First-principles data

DFT-PBE gives GeSi2 (space group C2/m, no. 12) (-1.5% uniaxial strain parallel to [100]) (remark: doubtful) a CBM effective mass of 0.29 m_e.
mBJ predicts that AlYN2 (space group P-4m2, no. 115) has a CBM effective mass of 0.36 m_e.
DFT-r2SCAN gives GaSc2N3 (space group P-3m1, no. 164) (-1.2% (0001) biaxial strain) a CBM effective mass of 0.41 m_e.
revTPSS gives NbBiLi2O6 (space group Fm-3m, no. 225) a CBM effective mass of 0.26 m_e.
DFT-PBEsol predicts that InSc3N4 (space group R-3m, no. 166) (-1% (0001) biaxial strain) has a CBM effective mass of 0.40 m_e.
DFT (LDA) predicts that SnSi3O8 (space group C2/m, no. 12) has a CBM effective mass of 0.40 m_e.
DFT-PBE predicts that Si2GeO6 (space group C222, no. 21) (+2% (001) biaxial strain) has a CBM effective mass of 0.54 m_e.
DFT-PBEsol predicts that Pb2SbNbO6 (space group Amm2) (+2.4% biaxial strain in the (001) plane) has a CBM effective mass of 0.53 m_e.
TPSS gives WMoO6 (space group P4/n) (+0.5% biaxial strain in the (001) plane) a CBM effective mass of 0.23 m_e.
DFT-r2SCAN predicts that α-PbO (space group P4/nmm) has a CBM effective mass of 0.33 m_e.
rev-vdW-DF2 gives manganese phosphorus triselenide (MnPSe3) (space group R-3, no. 148) (+1.5% shear, axes [11-20] and [1-100]) (remark: doubtful) a CBM effective mass of 2.19 m_e.
r2SCAN+D3(BJ) predicts that AuP2SbSe6 (space group C2) has a CBM effective mass of 0.72 m_e.